Calculated properties

Task: estimate the PBEsol on r2SCAN+rVV10 geometries result for an unsupported (0001) film of hexagonal (P-3m1) La2O3, 6 cation layers thick (indexed on a 3.9 × 3.9 × 6.1 Å cell, 2×2 cell, bare, doped with 1 Hf for La and 1 N for O per 53 Å² cell, dopants in the middle layers) (remark: not checked against measurements).
Answer: solution energy (taking up monoclinic HfO2 and NH3 and giving off hexagonal La2O3 and H2O) 3.442 eV per Hf and absolute value of the change in the vacuum potential jump on dopant incorporation 0.29 eV